Calculated properties

GGA-PBE predicts that rock-salt SrTe (Fm-3m, no. 225) (+3% equibiaxial strain in (001)) (remark: doubtful) has an average electron effective mass of 0.38 m_e.